Simulation summary

compound; case; functional; remark; result
Ru(PF3)4 adsorbed on Ru(0001); -; rev-vdW-DF2; "this method missed its lab check; some starts fell apart, so it may be short-lived"; E_f (vs. Ru(s), HF(g), PH3(g), H2(g)) -9.45 eV
molecular O2 interstitial defect in amorphous InZnO (In/Zn = 1/1); at a site beside a void where it rests at charge 0 as a triplet O2 molecule, with O bonded to In at 2.60 Å, and O bonded to Zn at 2.29 Å, Zn at 2.40 Å, Fermi level at the conduction band minimum, against O2 gas; DD-PBE0; "a learned potential made the glass; not checked against measurements, and a related check on crystals missed; without dispersion; one site in one model"; "E_f (q = 0) 1.93 eV; E_f (q = -2) 0.43 eV"
CH3CH2C adsorbed on Ir(211); -; optB88-vdW//rev-vdW-DF2; the same calculation in rev-vdW-DF2 missed its lab check; formation energy relative to CH4(g) and H2(g) 1.28 eV
SiCl2OCH(CH3)2/Ti5Si3(0001) with mixed Si/Ti termination; -; r²SCAN+rVV10//rev-vdW-DF2; "the same calculation in rev-vdW-DF2 missed its lab check; run without spin, with rev-vdW-DF2's change with spin added; the program warned about an electronic state"; E_f vs. CH4(g), H2O(g), SiH4(g), HCl(g) and H2(g) -3.29 eV
H_ads on C54-TiSi2(111) with Si termination and a preadsorbed Si areal density of 8.8 nm⁻²; A = 1.36 nm²; rev-vdW-DF2; this method missed its lab check on clean surfaces; "ΔE_form, H2(g) reference -0.21 eV; shift in adsorption energy vs. the clean surface (positive if weaker) 0.05 eV"
CHCHCHCO on Rh(111); -; r²SCAN+rVV10//rev-vdW-DF2; "the same calculation in rev-vdW-DF2 missed its lab check; the slab's lower magnetic state isn't used"; formation energy E_f with respect to gaseous CH4, H2O and H2 4.29 eV
Mo(CH2CHCH2)3(CH2CHCH) adsorbed on Mo(110); -; rev-vdW-DF2; this method missed its lab check; formation energy referenced to solid Mo and gas-phase CH4 and H2 7.30 eV
one Cl atom replacing one O atom in amorphous In-Ga-Zn oxide (In:Ga:Zn atomic ratio 1:2:1); former O site (originally 3 × Zn at 1.93/1.94/2.01 Å, 1 × Ga at 2.02 Å), EF at CB edge, vs. 1/2 Cl2 and 1/2 O2; HSE06; "a learned potential made the glass; not checked against measurements; one site in one model"; "E_f (q = +1) 0.84 eV; E_f (q = -1) 3.15 eV"